Calculated properties

Task: estimate the r²SCAN result for monoclinic V₂Fe₂C₃(203̄) (#12).
Answer: surface energy 1.56 J/m²

Task: estimate the r2SCAN+rVV10 result for cubic Cs₂KEuF₆(331) (#225) (remark: may be polar).
Answer: surface energy 0.43 J/m²